Calculated properties

Calculations on La2Rh3Au4 (space group Fmmm) with r2SCAN yield a total spin moment (SOC included) of 1.31 μB per formula unit. Calculations on Mn8WTa3 (space group No. 1) with r2SCAN yield a total spin moment (SOC included) of 1.56 μB per formula unit. Calculations on Np3CaRb2O12 (space group No. 12) with r2SCAN yield a total spin moment (SOC included) of 0.89 μB per formula unit. Calculations on Al3WTi4 (space group No. 123) with r2SCAN yield a total spin moment (SOC included) of 0.43 μB per formula unit. Calculations on Ga6IrCo5 (space group No. 65) with r2SCAN yield a total spin moment (SOC included) of 0.22 μB per formula unit. With r²SCAN+rVV10, we obtain for AuBa6N (space group No. 162) a total spin moment (SOC included) of 1.66 μB per formula unit. With r2SCAN, we obtain for SnNi5 (space group No. 65) a total spin moment (SOC included) of 2.06 μB per formula unit. With r2SCAN, we obtain for AlNi14Ta (space group No. 123) a total spin moment (SOC included) of 6.36 μB per formula unit. Calculations on BiRu6Y12 (space group No. 204) with r2SCAN yield a total spin moment (SOC included) of 1.69 μB per formula unit. Calculations on SnMg2AgSe4 (space group No. 121) with r²SCAN+rVV10 yield a total spin moment (SOC included) of 0.87 μB per formula unit. Calculations on La5PtZn4 (space group P4/mmm) with r2SCAN yield a total spin moment (SOC included) of 0.25 μB per formula unit. With r2SCAN, we obtain for Ni14MoW (space group No. 123) a total spin moment (SOC included) of 3.17 μB per formula unit.